Computed values

Calculations on cubic calcium nickel oxide CaNi7O12 [Im-3] with r²SCAN+U (remark: has imaginary modes) yield a softest phonon mode frequency (negative if unstable) of -90 1/cm.